First-principles data

| formula | space group | theory | result |
|---|---|---|---|
| C21H16OS | P-1, no. 2 | r2SCAN+rVV10 | Bader volume averaged over C sites 10.8 Å3; Bader volume averaged over H sites 6.7 Å3; Bader volume averaged over O sites 14.7 Å3; Bader volume averaged over S sites 26.6 Å3 |
| ScRu4ZnGa2 | P4/mmm, no. 123 | r2SCAN | Bader volume averaged over Sc sites 9.2 Å3; Bader volume averaged over Ru sites 17.3 Å3; Bader volume averaged over Zn sites 10.7 Å3; Bader volume averaged over Ga sites 12.2 Å3 |
| CaAu11Al | C2/m | r2SCAN | Bader volume averaged over Ca sites 14.1 Å3; Bader volume averaged over Au sites 20.3 Å3; Bader volume averaged over Al sites 6.3 Å3 |
| Sc5P4S | I4/m, no. 87 | r2SCAN | Bader volume averaged over Sc sites 10.5 Å3; Bader volume averaged over P sites 27.0 Å3; Bader volume averaged over S sites 25.1 Å3 |